| Compound | Space group | System | Functional | Result |
|---|---|---|---|---|
| CaLaY2Ru | P4/mmm | - | HSE06 | N(E) within ~0.4 eV of EF 0.802 states/eV per atom |
| Hf2SSe3 | P2/m | ultrathin sheet, 1 layer | rVV10 | cleaving energy 0.38 J m-2 |
| PdNi3GeSi | P3m1 | - | PET-OMat-S (machine-learned potential) | frequency of the lowest Γ-point optical mode (negative values denote imaginary frequencies) 91.39 1/cm |
| MgGa2(0001) surface | P63/mmc | 3.4 Å film | r2SCAN | workfunction 4.27 eV |